Compound & Space group & Method & Result \\
\hline
MoAlB MAB phase(010) surface & - & PET-MAD & energy of the H2 dissociation transition state, optimised and evaluated with a machine-learned interatomic potential 0.27 eV; dissociative adsorption energy of H2 with fragments on neighboring sites, relaxed and evaluated with a machine-learned potential -0.79 eV \\
Zr2Sn2C(0001) surface & R-3m, No. 166 & PET-MAD & energy of the H2 dissociation transition state, optimised and evaluated with a machine-learned interatomic potential 0.62 eV; machine learning force field (MLFF) energy of nondissociative H2 adsorption at MLFF-relaxed geometries -0.23 eV; dissociative adsorption energy of H2 with fragments on neighboring sites, relaxed and evaluated with a machine-learned potential -0.15 eV \\